Relaxed structures from a DFT study of Se on N's site at the threading edge (a-type) dislocation in AlN (P63mc)

They can include metastable forms and reference structures, such as a clean host or a free molecule. Learned potentials proposed many of the starting structures, and made any amorphous part.

The defect in the dipole's cell (Al340N339Se, charge -2, net moment 1 μB), relaxed in r2SCAN:
680
Lattice="26.4386 0 -0.0002 1.6211 26.9622 -0.0001 0 0 9.9566" pbc="T T T"
N 23.631 18.854 1.682
N 8.995 9.059 1.829
N 22.2 16.247 1.835
N 25.138 16.353 1.845
N 20.873 19.091 1.808
Se 23.762 21.593 1.837
N 18.879 0.211 1.901
N 22.174 0.152 1.905
N 25.499 0.268 1.9
N 2.382 0.439 1.9
N 15.566 0.387 1.901
N 5.695 0.612 1.902
N 12.254 0.586 1.902
N 8.975 0.683 1.903
N 20.56 2.821 1.901
N 23.798 2.831 1.901
N 0.638 2.943 1.901
N 17.309 2.913 1.901
N 3.954 3.113 1.903
N 14.009 3.09 1.903
N 7.312 3.317 1.906
N 10.657 3.311 1.906
N 19.007 5.522 1.898
N 22.184 5.482 1.896
N 25.37 5.523 1.898
N 2.16 5.648 1.903
N 15.8 5.644 1.904
N 5.458 5.862 1.911
N 12.516 5.863 1.912
N 8.991 6.251 1.94
N 20.664 8.193 1.886
N 23.726 8.187 1.886
N 17.623 8.288 1.888
N 26.78 8.272 1.887
N 3.347 8.452 1.885
N 14.635 8.469 1.886
N 6.224 8.742 1.863
N 11.767 8.751 1.864
N 22.201 10.89 1.873
N 25.187 10.937 1.874
N 19.221 10.962 1.877
N 1.703 11.1 1.878
N 16.282 11.14 1.881
N 4.606 11.354 1.876
N 13.383 11.377 1.878
N 7.499 11.611 1.865
N 10.491 11.617 1.865
N 20.727 13.623 1.861
N 23.683 13.598 1.854
N 26.621 13.745 1.866
N 17.811 13.813 1.873
N 3.085 13.997 1.876
N 14.907 14.041 1.879
N 6.006 14.221 1.875
N 11.984 14.238 1.877
N 8.995 14.301 1.875
N 19.319 16.468 1.853
N 1.577 16.642 1.865
N 16.422 16.716 1.875
N 4.505 16.863 1.877
N 13.485 16.893 1.88
N 7.491 16.974 1.88
N 10.498 16.983 1.881
N 26.441 19.267 1.851
N 18.012 19.381 1.866
N 2.931 19.499 1.874
N 5.943 19.629 1.883
N 15.05 19.551 1.88
N 8.989 19.679 1.885
N 12.035 19.652 1.885
N 20.008 21.946 1.852
N 16.83 22.149 1.883
N 27.492 22.051 1.88
N 4.247 22.228 1.886
N 7.404 22.323 1.89
N 10.548 22.343 1.891
N 13.687 22.283 1.889
N 22.097 24.47 1.919
N 25.528 24.543 1.916
N 18.721 24.65 1.897
N 2.447 24.734 1.895
N 15.425 24.849 1.896
N 5.731 24.9 1.896
N 8.969 24.987 1.897
N 12.187 24.97 1.897
Al 22.264 18.029 2.421
Al 25.055 18.151 2.44
Al 18.917 2.01 2.479
Al 22.178 1.958 2.48
Al 25.458 2.059 2.48
Al 2.327 2.225 2.481
Al 15.627 2.178 2.48
Al 5.66 2.409 2.482
Al 12.301 2.386 2.481
Al 8.982 2.492 2.481
Al 20.587 4.619 2.482
Al 23.783 4.628 2.482
Al 0.57 4.732 2.484
Al 17.379 4.707 2.483
Al 3.845 4.896 2.487
Al 14.121 4.878 2.486
Al 7.207 5.103 2.507
Al 10.765 5.099 2.506
Al 19.113 7.32 2.485
Al 22.193 7.28 2.483
Al 25.279 7.32 2.484
Al 1.911 7.438 2.488
Al 16.061 7.437 2.488
Al 4.914 7.625 2.492
Al 13.072 7.627 2.491
Al 7.742 7.93 2.499
Al 10.252 7.934 2.5
Al 20.693 9.99 2.479
Al 23.707 9.983 2.478
Al 17.702 10.088 2.483
Al 26.71 10.07 2.481
Al 3.233 10.249 2.483
Al 14.755 10.27 2.484
Al 6.135 10.516 2.482
Al 11.858 10.527 2.482
Al 8.996 10.756 2.481
Al 22.203 12.681 2.469
Al 25.185 12.729 2.471
Al 19.228 12.755 2.475
Al 1.694 12.897 2.478
Al 16.299 12.942 2.479
Al 4.604 13.143 2.48
Al 13.39 13.168 2.482
Al 7.516 13.361 2.485
Al 10.476 13.368 2.486
Al 20.722 15.406 2.463
Al 23.693 15.381 2.452
Al 26.631 15.536 2.471
Al 17.815 15.613 2.47
Al 3.091 15.792 2.476
Al 14.909 15.838 2.479
Al 6.019 15.997 2.483
Al 11.973 16.013 2.484
Al 8.995 16.072 2.485
Al 19.384 18.259 2.453
Al 1.515 18.43 2.469
Al 16.491 18.516 2.474
Al 4.463 18.649 2.479
Al 13.521 18.68 2.48
Al 7.475 18.755 2.482
Al 10.506 18.764 2.482
Al 21.332 20.753 2.51
Al 26.086 20.956 2.535
Al 18.346 21.153 2.463
Al 2.709 21.273 2.464
Al 15.224 21.333 2.471
Al 5.847 21.41 2.475
Al 12.103 21.436 2.477
Al 8.979 21.463 2.478
Al 20.338 23.7 2.466
Al 27.268 23.822 2.471
Al 17.022 23.924 2.469
Al 4.126 24.004 2.473
Al 7.366 24.109 2.476
Al 10.573 24.131 2.477
Al 13.779 24.068 2.474
Al 22.122 26.281 2.476
Al 25.49 26.349 2.471
Al 18.807 26.435 2.475
Al 2.377 26.516 2.477
Al 15.493 26.637 2.476
Al 5.69 26.687 2.477
Al 8.967 26.782 2.478
Al 12.217 26.765 2.477
Al 23.834 23.783 2.576
N 8.997 10.725 4.337
N 20.715 15.384 4.34
N 23.701 15.351 4.329
N 22.252 18.018 4.289
N 25.091 18.145 4.313
N 19.332 18.204 4.327
N 21.183 20.744 4.303
N 18.919 2.026 4.392
N 22.18 1.98 4.392
N 25.462 2.092 4.388
N 15.623 2.207 4.392
N 2.332 2.261 4.39
N 5.667 2.44 4.396
N 12.295 2.414 4.396
N 8.983 2.517 4.396
N 20.588 4.631 4.386
N 23.784 4.643 4.386
N 17.383 4.72 4.389
N 0.569 4.752 4.387
N 3.843 4.92 4.392
N 14.124 4.898 4.393
N 7.225 5.137 4.4
N 10.75 5.131 4.4
N 19.118 7.315 4.377
N 22.193 7.277 4.376
N 25.276 7.318 4.376
N 1.899 7.431 4.375
N 16.075 7.425 4.376
N 4.884 7.601 4.37
N 13.102 7.6 4.371
N 7.711 7.84 4.351
N 10.282 7.842 4.351
N 20.69 9.974 4.368
N 23.709 9.968 4.367
N 17.695 10.068 4.371
N 26.716 10.053 4.369
N 3.24 10.229 4.37
N 14.748 10.244 4.372
N 6.14 10.486 4.361
N 11.853 10.495 4.362
N 19.216 12.732 4.361
N 22.201 12.658 4.354
N 25.196 12.705 4.356
N 1.711 12.875 4.365
N 16.278 12.911 4.368
N 4.622 13.118 4.367
N 13.373 13.141 4.369
N 7.526 13.339 4.359
N 10.468 13.345 4.36
N 26.645 15.519 4.353
N 17.787 15.574 4.357
N 3.109 15.77 4.364
N 14.888 15.812 4.369
N 6.033 15.979 4.367
N 11.961 15.995 4.368
N 8.996 16.057 4.367
N 1.532 18.425 4.353
N 16.466 18.493 4.365
N 4.477 18.637 4.37
N 7.481 18.747 4.373
N 13.508 18.667 4.372
N 10.503 18.756 4.374
N 26.126 21.076 4.4
N 18.277 21.163 4.371
N 2.75 21.287 4.367
N 15.201 21.336 4.378
N 5.862 21.417 4.378
N 12.097 21.44 4.38
N 8.983 21.468 4.38
N 20.333 23.735 4.389
N 27.301 23.877 4.381
N 4.139 24.034 4.386
N 17.013 23.954 4.386
N 7.372 24.128 4.386
N 10.573 24.147 4.386
N 13.774 24.087 4.386
N 22.144 26.278 4.398
N 25.492 26.379 4.382
N 18.804 26.47 4.391
N 2.387 26.564 4.388
N 5.698 26.72 4.39
N 15.487 26.67 4.39
N 8.97 26.806 4.39
N 12.215 26.79 4.39
N 23.898 23.649 4.49
Al 5.443 5.873 4.947
Al 12.532 5.869 4.947
Al 8.991 6.308 4.868
Al 22.229 16.302 4.929
Al 25.107 16.409 4.939
Al 20.885 19.064 4.902
Al 26.389 19.271 4.945
Al 19.992 21.909 4.935
Al 18.893 0.209 4.966
Al 22.182 0.159 4.964
Al 25.496 0.292 4.967
Al 15.572 0.405 4.966
Al 2.382 0.47 4.968
Al 5.695 0.634 4.967
Al 12.257 0.605 4.966
Al 8.976 0.7 4.966
Al 20.563 2.832 4.967
Al 23.799 2.847 4.967
Al 17.315 2.925 4.967
Al 0.636 2.967 4.967
Al 3.951 3.139 4.966
Al 14.013 3.11 4.965
Al 7.312 3.342 4.96
Al 10.659 3.334 4.96
Al 19.014 5.529 4.966
Al 22.185 5.491 4.967
Al 25.366 5.536 4.966
Al 2.148 5.663 4.963
Al 15.814 5.651 4.963
Al 20.667 8.194 4.968
Al 23.724 8.191 4.967
Al 17.63 8.283 4.97
Al 26.775 8.274 4.969
Al 3.337 8.444 4.971
Al 14.645 8.453 4.972
Al 6.226 8.71 4.964
Al 11.764 8.716 4.964
Al 8.995 9.001 4.951
Al 22.202 10.893 4.965
Al 25.189 10.939 4.966
Al 19.221 10.958 4.968
Al 1.706 11.096 4.969
Al 16.277 11.124 4.97
Al 4.614 11.338 4.969
Al 13.374 11.356 4.97
Al 7.508 11.585 4.969
Al 10.481 11.59 4.97
Al 20.733 13.632 4.959
Al 23.686 13.611 4.957
Al 17.805 13.797 4.964
Al 26.619 13.755 4.963
Al 3.091 13.986 4.966
Al 14.897 14.021 4.968
Al 6.014 14.205 4.97
Al 11.973 14.219 4.971
Al 8.994 14.287 4.971
Al 19.321 16.45 4.952
Al 1.565 16.641 4.96
Al 16.423 16.697 4.962
Al 4.503 16.849 4.969
Al 13.481 16.877 4.971
Al 7.49 16.964 4.972
Al 10.495 16.972 4.973
Al 23.601 19.166 4.984
Al 18.033 19.36 4.951
Al 2.913 19.491 4.967
Al 15.057 19.538 4.968
Al 5.937 19.623 4.972
Al 12.037 19.645 4.972
Al 8.987 19.675 4.973
Al 27.553 22.084 4.966
Al 4.253 22.235 4.969
Al 16.823 22.151 4.963
Al 7.404 22.33 4.97
Al 10.549 22.347 4.971
Al 13.688 22.286 4.969
Al 22.123 24.414 4.974
Al 25.562 24.559 4.971
Al 18.735 24.659 4.963
Al 2.453 24.769 4.969
Al 5.731 24.92 4.969
Al 15.432 24.865 4.966
Al 8.969 25.001 4.969
Al 12.19 24.983 4.968
Al 24.254 21.624 5.112
N 6.224 8.743 6.841
N 11.767 8.751 6.842
N 8.995 9.059 6.807
N 7.499 11.611 6.843
N 10.491 11.617 6.843
N 20.727 13.622 6.838
N 23.683 13.605 6.835
N 26.615 13.758 6.846
N 22.201 16.246 6.793
N 25.119 16.387 6.811
N 19.309 16.452 6.835
N 1.572 16.653 6.847
N 20.825 19.027 6.768
N 23.574 19.002 6.823
N 26.439 19.287 6.811
N 17.999 19.375 6.843
N 20.001 21.924 6.842
N 22.181 0.146 6.884
N 18.893 0.191 6.883
N 25.509 0.287 6.881
N 2.387 0.447 6.879
N 15.57 0.382 6.88
N 5.697 0.614 6.88
N 12.255 0.586 6.881
N 8.976 0.684 6.882
N 20.56 2.819 6.878
N 23.798 2.832 6.879
N 0.642 2.949 6.879
N 17.313 2.906 6.881
N 3.956 3.116 6.881
N 14.01 3.088 6.882
N 7.313 3.318 6.884
N 10.658 3.311 6.884
N 19.007 5.521 6.876
N 22.183 5.482 6.874
N 25.37 5.524 6.876
N 15.801 5.642 6.882
N 2.162 5.651 6.881
N 5.459 5.864 6.89
N 12.517 5.862 6.89
N 8.991 6.251 6.918
N 20.664 8.193 6.865
N 23.725 8.187 6.864
N 17.623 8.287 6.867
N 26.78 8.274 6.865
N 3.347 8.455 6.863
N 14.635 8.467 6.865
N 22.201 10.892 6.851
N 25.187 10.94 6.853
N 19.221 10.961 6.855
N 1.701 11.105 6.857
N 16.281 11.137 6.86
N 4.606 11.356 6.855
N 13.383 11.376 6.856
N 17.808 13.807 6.851
N 3.083 14.001 6.854
N 14.906 14.039 6.858
N 6.005 14.222 6.854
N 11.984 14.238 6.855
N 8.995 14.301 6.854
N 16.42 16.713 6.853
N 4.503 16.863 6.855
N 13.483 16.893 6.858
N 7.49 16.973 6.859
N 10.497 16.982 6.86
N 2.933 19.503 6.854
N 5.944 19.629 6.861
N 15.043 19.551 6.857
N 8.989 19.679 6.864
N 12.032 19.652 6.863
N 16.823 22.15 6.864
N 27.573 22.084 6.852
N 4.263 22.23 6.867
N 7.409 22.324 6.869
N 10.549 22.343 6.87
N 13.684 22.283 6.869
N 22.121 24.407 6.882
N 18.727 24.638 6.877
N 25.611 24.607 6.864
N 2.466 24.751 6.877
N 15.426 24.849 6.875
N 5.737 24.903 6.875
N 8.97 24.988 6.876
N 12.187 24.971 6.876
N 24.43 21.929 7.096
Al 22.204 12.682 7.446
Al 25.184 12.733 7.448
Al 20.725 15.403 7.437
Al 23.692 15.391 7.426
Al 26.615 15.556 7.442
Al 22.235 18.007 7.391
Al 19.349 18.231 7.441
Al 25.044 18.193 7.397
Al 1.502 18.448 7.446
Al 21.25 20.658 7.448
Al 26.084 21.037 7.381
Al 18.325 21.146 7.441
Al 20.352 23.682 7.446
Al 23.958 23.695 7.372
Al 27.289 23.837 7.449
Al 17.023 23.923 7.449
Al 18.924 1.997 7.457
Al 22.177 1.954 7.457
Al 25.462 2.069 7.46
Al 2.329 2.23 7.46
Al 15.629 2.174 7.459
Al 5.662 2.411 7.46
Al 12.302 2.385 7.46
Al 8.983 2.492 7.46
Al 20.587 4.617 7.46
Al 23.782 4.629 7.46
Al 0.572 4.736 7.463
Al 17.381 4.703 7.461
Al 3.846 4.898 7.466
Al 14.122 4.877 7.465
Al 7.208 5.104 7.485
Al 10.766 5.099 7.484
Al 19.114 7.319 7.463
Al 22.193 7.28 7.461
Al 25.279 7.321 7.462
Al 1.911 7.44 7.466
Al 16.061 7.436 7.466
Al 4.914 7.626 7.47
Al 13.072 7.626 7.47
Al 7.741 7.93 7.477
Al 10.251 7.933 7.478
Al 20.694 9.99 7.457
Al 23.707 9.984 7.456
Al 17.702 10.087 7.461
Al 26.709 10.072 7.459
Al 3.231 10.252 7.462
Al 14.754 10.268 7.462
Al 6.134 10.517 7.46
Al 11.857 10.526 7.461
Al 8.996 10.756 7.459
Al 19.228 12.753 7.453
Al 1.69 12.904 7.455
Al 16.297 12.938 7.458
Al 4.602 13.145 7.459
Al 13.389 13.167 7.46
Al 7.515 13.361 7.463
Al 10.476 13.368 7.464
Al 17.807 15.602 7.451
Al 3.085 15.797 7.454
Al 14.906 15.837 7.457
Al 6.017 15.997 7.461
Al 11.971 16.013 7.462
Al 8.994 16.071 7.463
Al 16.479 18.514 7.451
Al 4.461 18.648 7.456
Al 13.517 18.68 7.459
Al 7.475 18.754 7.46
Al 10.505 18.763 7.461
Al 2.728 21.278 7.453
Al 15.219 21.332 7.452
Al 5.854 21.41 7.455
Al 12.102 21.436 7.456
Al 8.981 21.463 7.457
Al 4.133 24.007 7.452
Al 7.368 24.109 7.455
Al 10.573 24.131 7.456
Al 13.779 24.068 7.453
Al 22.148 26.238 7.453
Al 18.813 26.426 7.454
Al 25.503 26.362 7.462
Al 2.382 26.527 7.457
Al 15.495 26.636 7.455
Al 5.692 26.69 7.456
Al 8.968 26.783 7.456
Al 12.218 26.766 7.456
Al 24.223 21.693 9.143
N 22.201 17.961 9.246
N 21.306 20.762 9.247
N 4.884 7.6 9.348
N 13.103 7.6 9.349
N 7.711 7.84 9.329
N 10.282 7.841 9.33
N 20.69 9.973 9.346
N 23.709 9.967 9.345
N 17.694 10.067 9.349
N 26.717 10.052 9.347
N 3.241 10.227 9.348
N 6.141 10.486 9.34
N 11.853 10.495 9.341
N 8.997 10.725 9.316
N 19.213 12.728 9.339
N 22.2 12.654 9.332
N 25.198 12.702 9.334
N 1.714 12.872 9.342
N 16.279 12.913 9.347
N 4.623 13.118 9.345
N 13.373 13.142 9.347
N 7.526 13.339 9.337
N 10.468 13.345 9.338
N 23.7 15.346 9.309
N 20.71 15.372 9.317
N 26.649 15.51 9.326
N 17.79 15.579 9.337
N 3.11 15.77 9.342
N 14.89 15.813 9.347
N 6.033 15.979 9.345
N 11.961 15.995 9.347
N 8.997 16.057 9.346
N 25.139 18.103 9.259
N 19.349 18.223 9.319
N 1.53 18.428 9.335
N 16.472 18.494 9.343
N 4.475 18.637 9.347
N 26.072 21.032 9.283
N 18.318 21.157 9.348
N 23.881 23.664 9.289
N 18.921 2.025 9.369
N 22.18 1.98 9.369
N 25.46 2.087 9.37
N 15.624 2.205 9.37
N 2.331 2.258 9.37
N 5.667 2.439 9.374
N 12.295 2.413 9.374
N 8.983 2.516 9.374
N 20.588 4.631 9.364
N 23.784 4.643 9.364
N 17.383 4.719 9.366
N 0.569 4.75 9.366
N 3.842 4.919 9.371
N 14.124 4.897 9.371
N 7.225 5.136 9.379
N 10.75 5.131 9.379
N 19.117 7.314 9.355
N 22.193 7.277 9.354
N 25.276 7.317 9.354
N 1.899 7.43 9.353
N 16.075 7.425 9.354
N 14.748 10.245 9.351
N 7.48 18.748 9.352
N 13.511 18.667 9.351
N 10.504 18.756 9.352
N 2.718 21.285 9.362
N 15.214 21.335 9.358
N 5.854 21.417 9.359
N 12.1 21.44 9.359
N 8.981 21.468 9.359
N 20.353 23.732 9.364
N 17.021 23.95 9.364
N 27.272 23.86 9.372
N 4.132 24.03 9.365
N 7.37 24.127 9.364
N 10.573 24.146 9.364
N 13.777 24.086 9.364
N 22.148 26.274 9.373
N 25.485 26.365 9.38
N 18.807 26.466 9.368
N 2.382 26.555 9.369
N 5.696 26.718 9.369
N 15.488 26.667 9.368
N 8.97 26.805 9.369
N 12.215 26.789 9.369
Al 8.991 6.308 9.846
Al 18.895 0.207 9.939
Al 22.177 0.161 9.941
Al 25.491 0.283 9.945
Al 15.574 0.403 9.944
Al 2.378 0.464 9.947
Al 5.694 0.633 9.946
Al 12.258 0.603 9.944
Al 8.976 0.699 9.944
Al 20.562 2.832 9.945
Al 23.798 2.847 9.945
Al 17.315 2.924 9.944
Al 0.634 2.964 9.946
Al 3.95 3.137 9.945
Al 14.014 3.109 9.943
Al 7.311 3.342 9.938
Al 10.659 3.333 9.938
Al 19.014 5.529 9.944
Al 22.185 5.491 9.945
Al 25.366 5.535 9.944
Al 2.148 5.661 9.942
Al 15.814 5.651 9.941
Al 5.443 5.872 9.926
Al 12.532 5.869 9.925
Al 20.667 8.194 9.946
Al 23.725 8.189 9.946
Al 17.629 8.283 9.948
Al 26.775 8.272 9.947
Al 3.338 8.443 9.949
Al 14.645 8.453 9.95
Al 6.226 8.71 9.942
Al 11.764 8.716 9.942
Al 8.995 9.001 9.929
Al 22.202 10.89 9.943
Al 25.19 10.936 9.944
Al 19.22 10.956 9.946
Al 1.707 11.094 9.947
Al 16.277 11.124 9.948
Al 4.614 11.337 9.947
Al 13.374 11.356 9.948
Al 7.508 11.585 9.947
Al 10.481 11.59 9.948
Al 20.729 13.624 9.938
Al 23.687 13.604 9.934
Al 26.623 13.748 9.939
Al 17.806 13.799 9.943
Al 3.091 13.986 9.944
Al 14.897 14.022 9.947
Al 6.015 14.205 9.948
Al 11.973 14.219 9.95
Al 8.994 14.287 9.949
Al 22.22 16.271 9.929
Al 25.117 16.383 9.93
Al 19.328 16.456 9.93
Al 1.565 16.639 9.934
Al 16.424 16.697 9.942
Al 4.503 16.849 9.947
Al 13.482 16.878 9.95
Al 23.618 18.97 9.855
Al 20.915 19.079 9.901
Al 26.386 19.271 9.92
Al 18.038 19.361 9.936
Al 2.911 19.488 9.945
Al 15.062 19.537 9.949
Al 20.048 21.909 9.909
Al 16.846 22.147 9.942
Al 27.48 22.054 9.931
Al 4.236 22.232 9.946
Al 7.4 22.329 9.949
Al 10.55 22.347 9.949
Al 13.695 22.284 9.948
Al 22.154 24.407 9.927
Al 25.507 24.523 9.938
Al 18.744 24.655 9.94
Al 2.437 24.755 9.944
Al 5.726 24.917 9.947
Al 15.436 24.861 9.944
Al 8.969 25 9.947
Al 12.191 24.981 9.946
Al 7.49 16.964 9.95
Al 10.496 16.972 9.951
Al 5.935 19.622 9.95
Al 12.038 19.645 9.951
Al 8.987 19.675 9.952
